First-principles data

PBEsol gives MnCo2Pd3Ni6 (Pm) a density of electronic states g(E) within roughly 0.4 eV on either side of the Fermi level of 1.227 states/eV per atom, a near-EF spin polarization of -59.94 % and a maximum site-projected spin moment of 3.405 μ_B. PBEsol predicts that gold on the nickel site in trinickel silicide (#166) (16.7% Au-doped, under +1.2% (111) epitaxial strain) has a density of electronic states g(E) within roughly 0.4 eV on either side of the Fermi level of 0.497 states/eV per atom. revPBE gives AlNb4Te8 (#216) (remark: doubtful) a density of electronic states g(E) within roughly 0.4 eV on either side of the Fermi level of 0.578 states/eV per atom. PBE+D3 predicts that tellurium on the antimony site (site 3 of 4) in ordered In0.75Ga0.25Sb (#156) (dopant: Te, 6.25%) has a density of electronic states g(E) within roughly 0.4 eV on either side of the Fermi level of 0.106 states/eV per atom.